## hexagonal AuGeLu (P63mc), +3% biaxial strain in the (0001) plane
PBEsol results
(0001) out-of-plane strain: -2.110 %

## orthorhombic B2NP (Amm2), -3% uniaxial strain along [100]
r2SCAN+rVV10 results
volume per atom: 10 A^3/atom

## cubic KH (potassium hydride) (Fm-3m)
PBE results
calculated lowest direct bandgap: 3.463 eV

## TiTa2C3 (P-3m1)
PBEsol results
E_form: -0.8 eV/atom